Computed values

Task: estimate the hybrid DFT (HSE06) result for Au1 Nb5 (Cmmm).
Answer: calculated band gap 0.00 eV

Q: What does SCAN0 give for a Cl_Se center (site 1 of 3) in SeS (selenium monosulfide) (P1) (1 in 12) (remark: doubtful)?
A: The calculated widest gap near the Fermi level is 2.379 eV.